Computed values

r2SCAN+D4 gives RbCuFCl₂ (I4/mcm) a formation energy from the elements of -1.7 eV atom⁻¹.
rVV10 predicts that a 2D sheet of Tl₂ZrBr₆ (R3̄) (1 monolayer) has a formation energy from the elements of -1.4 eV atom⁻¹.
SevenNet-0 (machine-learned potential) predicts that La4Fe4Si3Ge5 (Cm) has a formation energy from the elements of -0.6 eV atom⁻¹.
rVV10 predicts that a sheet of NbWS2Se2 (C2/m) (1 layer) has a formation energy from the elements of -0.7 eV atom⁻¹.
r2SCAN gives Ni3CuAl2 (Cmmm) a formation energy from the elements of -0.4 eV atom⁻¹.
r2SCAN predicts that Ti₂Co₃Ge (P6₃/mmc) has a formation energy from the elements of -0.4 eV atom⁻¹.
PBEsol gives AgPtAu2Al4 (P21) (remark: doubtful: it relaxed to a cell whose proportions differ from the given one's by over 8%) a formation energy from the elements of -0.5 eV atom⁻¹.
r2SCAN+D3(BJ) gives a 2D sheet of Ta₂Se (P4/nmm) (1 monolayer) a formation energy from the elements of -0.4 eV atom⁻¹.